Computed values

Within DFT-HSE06, Be incorporated on the Si sublattice complexed with Be incorporated on the Si sublattice in 4H-SiC in P6₃mc (4H polytype, charge -1, spin 1/2, on the hexagonal site of Si and the hexagonal site of Si, about C1 symmetry, nucleus: C with 3 Si at 1.86 to 1.87 Å, with the most spin) is found to have a principal ¹³C hyperfine coupling constant of smallest magnitude of 7.92 MHz, a ¹³C hyperfine tensor eigenvalue with the second-largest absolute value of 8.25 MHz, an A(¹³C) principal value (largest in magnitude) of 153 MHz and a core-polarization correction to the ¹³C Fermi-contact hyperfine coupling of -55.6 MHz.
Within DFT-HSE06, Mg on a lattice site complexed with N on a lattice site in diamond (C) (charge 0, spin 1/2, about Cs symmetry, nucleus: C with 3 C at 1.48 to 1.49 Å and 1 Mg at 1.87 Å, with the most spin) is found to have a principal ¹³C hyperfine coupling constant of smallest magnitude of 12.5 MHz, a ¹³C hyperfine tensor eigenvalue with the second-largest absolute value of 12.6 MHz, an A(¹³C) principal value (largest in magnitude) of 191 MHz and a core-polarization correction to the ¹³C Fermi-contact hyperfine coupling of -70.4 MHz.